PBE0-D3(BJ)//ωB97X-D3(BJ) predicts that an intermediate of the gas-phase ligand exchange MoCl4 + AlH3 → MoHCl3 + AlH2Cl (triplet, with both the old and the new bonds) (remark: not checked against measurements) has a ΔH(298 K) relative to separated reactants of -118.0 kJ mol⁻¹.

ωB97M-V//ωB97X-D3(BJ) gives the reactant complex of the gas-phase abstraction Pt(CH3)2(cod) + Cl → Pt(cyclo[CH2CH2CHCHCH2CHCHCH])(CH3)2 + HCl (doublet; cod: 1,5-cyclooctadiene) (remark: not checked against measurements) a ΔH(298 K) relative to separated reactants of -141.0 kJ mol⁻¹.

PW6B95-D3(BJ)//ωB97X-D3(BJ) gives the entrance complex for the MoBr3 + SiH3Br abstraction channel of the gas-phase MoBr4 + SiH3 reaction (quartet state) (remark: not checked against measurements) a ΔH(298 K) relative to separated reactants of -74.9 kJ mol⁻¹.

PW6B95-D3(BJ)//ωB97X-D3(BJ) gives the gas-phase VOCl3···AlH3 adduct formed prior to ligand exchange to VH(O)Cl2 and AlH2Cl (singlet spin state) (remark: not checked against measurements) a ΔH(298 K) relative to separated reactants of -74.8 kJ mol⁻¹.